* GaAl3N4 [No. 156], (11-20) surface, 4.7 Å thick film: HSE06@PBE CBM depth below vacuum 3.3 eV